| Crystal | Symmetry | Theory | Result |
|---|---|---|---|
| Rb2TcBr2Cl4 | I4/mmm | r2SCAN+rVV10 shifted to the HSE06 gap | ordinary refractive index at 589 nm 1.99; refractive index for 589 nm light polarised parallel to the c-axis 2.12 |
| ErBi2O4Cl | P4/mmm | r2SCAN shifted to the HSE06 gap | ordinary refractive index at 589 nm 2.32; refractive index for 589 nm light polarised parallel to the c-axis 2.25 |
| Cu2MgGeSe4 | I-42m | r2SCAN shifted to the HSE06 gap | ordinary refractive index at 589 nm 3.28; refractive index for 589 nm light polarised parallel to the c-axis 3.49 |
| Tl2RuBr2Cl4 | C2/m | r2SCAN+rVV10 shifted to the HSE06 gap | n (λ = 589 nm, E at 31° to a) 2.32; real part of the refractive index for E ∥ b at 589 nm 2.76; index of refraction at 589 nm for light polarized 15° from the c-axis 2.86 |
| MgGa2I8 | C2/m | r2SCAN+rVV10 shifted to the HSE06 gap | real part of the refractive index for E ∥ b at 589 nm 2.11; n (λ = 589 nm, E at 23° to a) 2.19; index of refraction at 589 nm for light polarized 21° from the c-axis 2.22 |
| NaBaCuO2 | P2/c | r2SCAN shifted to the HSE06 gap | real part of the refractive index for E ∥ b at 589 nm 1.99; n (λ = 589 nm, E at 27° to a) 2.01; index of refraction at 589 nm for light polarized 40° from the c-axis 2.05 |
| RbAuBr2 | R-3m | r2SCAN+rVV10 shifted to the HSE06 gap | ordinary refractive index at 589 nm 1.56; refractive index for 589 nm light polarised parallel to the c-axis 1.79 |
| K3Y2ScSe6 | C2/m | r2SCAN+rVV10 shifted to the HSE06 gap | n(589 nm, E ⊥ ab) 2.33; real part of the refractive index for E ∥ b at 589 nm 2.52; refractive index at 589 nm for light polarized along a 2.52 |
| MnGeI4 | C2/m | r2SCAN+U+rVV10 shifted to the HSE06 gap | refractive index at 589 nm nearly normal to the bc plane 2.58; index of refraction at 589 nm for light polarized 6° from the c-axis 2.74; real part of the refractive index for E ∥ b at 589 nm 2.74 |
| MoO2F2 | Cmcm | r2SCAN+rVV10 shifted to the HSE06 gap | refractive index at 589 nm for light polarized along a 2.27; real part of the refractive index for E ∥ b at 589 nm 2.02; refractive index for 589 nm light polarised parallel to the c-axis 1.88 |
| LuTeCl | Pmmn | r2SCAN+rVV10 shifted to the HSE06 gap | refractive index at 589 nm for light polarized along a 2.58; real part of the refractive index for E ∥ b at 589 nm 2.88; refractive index for 589 nm light polarised parallel to the c-axis 2.31 |
| InAsO4 | I41/amd | r2SCAN shifted to the HSE06 gap | ordinary refractive index at 589 nm 1.86; refractive index for 589 nm light polarised parallel to the c-axis 1.97 |